| Crystal | Symmetry | Case | Functional | Result |
|---|---|---|---|---|
| La2SnN | R-3m | - | rev-vdW-DF2 | DOS near EF (about ±0.2 eV) 0.364 states/eV per atom; average Fermi velocity 5.442 10⁵ m/s |
| Cr2MoVN4 | P3m1 | +0.8% biaxial strain in the (0001) plane | r2SCAN+rVV10 | DOS near EF (about ±0.2 eV) 0.517 states/eV per atom; E(ε) − E(0) 2.467 meV/atom; mean biaxial stress (tension positive) 5.682 GPa |
| TiVGaAl | Pmmm | - | DFT-r2SCAN | DOS near EF (about ±0.2 eV) 0.610 states/eV per atom; average Fermi velocity 4.260 10⁵ m/s |
| Zr5Ru3 | P4/mmm | -1.5% uniaxial strain along [110] | r2SCAN+SOC | DOS near EF (about ±0.2 eV) 0.647 states/eV per atom; E(ε) − E(0) 2.059 meV/atom; axial stress under uniaxial loading (tensile positive) -2.388 GPa |
| AlGaHgSc | Pmmm | - | DFT-PBEsol | DOS near EF (about ±0.2 eV) 0.337 states/eV per atom; average Fermi velocity 7.590 10⁵ m/s; G_Hill 50.24 GPa; isotropic Young's modulus in the Voigt–Reuss–Hill (VRH) scheme 126.6 GPa; ν (Hill average) 0.260; vL (polycrystal) 4.431 km/s |
| GeIn2Ni3 | P6/mmm | -2.4% (11-20) biaxial strain | DFT-PBEsol | DOS near EF (about ±0.2 eV) 0.548 states/eV per atom; E(ε) − E(0) 11.67 meV/atom; mean biaxial stress (tension positive) -4.755 GPa |
| HfNZr | P3m1 | - | DFT-r2SCAN | DOS near EF (about ±0.2 eV) 0.791 states/eV per atom; average Fermi velocity 2.944 10⁵ m/s; Drude ħω_p (rms average over x, y and z) 3.974 eV; ωp (basal plane) 3.890 eV; ħω_p,c 4.137 eV; direction-averaged ρλ 11.38 10⁻¹⁶ Ω m² |
| AgCu | P-3m1 | - | r2SCAN+SOC | DOS near EF (about ±0.2 eV) 0.281 states/eV per atom |
| HfZr2CN2 | I4mm | - | rMS-RPBEl | DOS near EF (about ±0.2 eV) 0.252 states/eV per atom |
| Ir2CuTa | Fm-3m | - | MS0 | DOS near EF (about ±0.2 eV) 0.187 states/eV per atom; average Fermi velocity 4.258 10⁵ m/s |
| Hf4W | I4/m | - | DFT (LDA) | DOS near EF (about ±0.2 eV) 1.240 states/eV per atom |
| Mg5Y | Cmmm | - | MS-PBEl | DOS near EF (about ±0.2 eV) 0.565 states/eV per atom |